Calculated properties

- 4H-SiC [P63mc], Ag on Si's site, 4H polytype, hexagonal (h) Si site, neutral, 3 unpaired electrons, averaged over directions: r²SCAN + T-matrix and Boltzmann transport (remark: this method missed its lab check; leaves out scattering by the defect's spin or reorientation; rough, as it's largely extrapolated to long waves) lattice thermal conductivity at 300 K (1e21 defects/cm³) 52.6 W/(m K)